First-principles data

At the HSE06 hybrid DFT level, Be substituting for Dy in dysprosia (Ia-3) (Wyckoff 8a site, 6-fold coordinated by O, mean neighbour distance 2.28 Å) (remark: this charge state isn't settled) shows a shortest Be–O bond length, q = +3 of 1.62 Å, a displacement of Be from the lattice site in charge state +3 of 0.90 Å, a shortest Be–O bond length, q = +1 of 1.70 Å, a displacement of Be from the lattice site in charge state +1 of 0.70 Å, a shortest Be–O bond length, q = -1 of 1.59 Å and a displacement of Be from the lattice site in charge state -1 of 1.02 Å. At the r2SCAN meta-GGA level, Be substituting for Sn in zinc orthostannate (P4122) (remark: this charge state isn't settled) shows a shortest Be–O bond length, q = +2 of 1.60 Å, a displacement of Be from the lattice site in charge state +2 of 0.83 Å, a shortest Be–O bond length, q = +1 of 1.61 Å, a displacement of Be from the lattice site in charge state +1 of 0.73 Å, a shortest Be–O bond length, q = -1 of 1.57 Å and a displacement of Be from the lattice site in charge state -1 of 0.82 Å. According to DD-RSH-CAM, Be substituting for Pb in PZT 50/50 (R3m) (Wyckoff 3a site, 9-fold coordinated by O, mean neighbour distance 2.77 Å) (remark: this charge state isn't settled) has a shortest Be–O bond length, q = +3 of 1.61 Å, a displacement of Be from the lattice site in charge state +3 of 1.05 Å, a shortest Be–O bond length, q = 0 of 1.54 Å, a displacement of Be from the lattice site in charge state 0 of 1.47 Å, a shortest Be–O bond length, q = -1 of 1.54 Å and a displacement of Be from the lattice site in charge state -1 of 1.48 Å. At the r2SCAN meta-GGA level, Be substituting for Li in ferroelectric lithium tantalate (R3c) (remark: this charge state isn't settled) shows a shortest Be–O bond length, q = 0 of 1.58 Å and a displacement of Be from the lattice site in charge state 0 of 0.57 Å. At the DD-RSH-CAM level, Be substituting for Hf in HZO (Cmmm) (remark: this charge state isn't settled) shows a shortest Be–O bond length, q = +2 of 1.58 Å, a displacement of Be from the lattice site in charge state +2 of 0.85 Å, a shortest Be–O bond length, q = +1 of 1.57 Å, a displacement of Be from the lattice site in charge state +1 of 1.21 Å, a shortest Be–O bond length, q = -2 of 1.59 Å and a displacement of Be from the lattice site in charge state -2 of 1.08 Å.